DFT results

dissociative electron capture by gaseous IrO2I2 to give IrOI2 + O⁻ by PBE0-D3(BJ)//ωB97X-D3(BJ) (remark: not checked against measurements) → thermochemical threshold energy at 0 K 2.01 eV